DFT results

With r2SCAN meta-GGA, we obtain for a random alloy of Fe₀.₇₅Co₀.₂₅Sn₂ [I4/mcm] a volume of 19.0 Å^3/atom.
With r2SCAN meta-GGA, we obtain for Hf₃O₃N₂ [Cm] a volume of 13.9 Å^3/atom.
Calculations on LaSnO [P4/nmm] with r2SCAN meta-GGA yield a volume of 23.5 Å^3/atom.
With r²SCAN+rVV10, we obtain for a random alloy of ScSb₀.₅As₀.₅ [Fm-3m] a volume of 22.7 Å^3/atom.